Crystal, Space group, Functional, Double refraction, Refractive index
Cl3 Mg1 Tl1, P63/mmc, "r²SCAN, of the electrons alone, at long wavelengths", 0.018, 1.868
Li1 Pa3 S8, Amm2, "r²SCAN, of the electrons alone, at long wavelengths", 0.081, 3.040
Cs1 Li1 Mo1 O4, I-4, "r²SCAN, of the electrons alone, at long wavelengths", 0.005, 1.606
F2 O6 P2 Ti1, P-3m1, "r²SCAN, of the electrons alone", 0.249, 1.786
Hg3 Se4 Tl2, C2/c, "r²SCAN, of the electrons alone, at long wavelengths", 0.267, 3.160
TeO3, R-3c, "r²SCAN, of the electrons alone", 0.112, 2.129
B1 K1 Se2, Fddd, "r²SCAN, of the electrons alone, at long wavelengths", 0.292, 2.034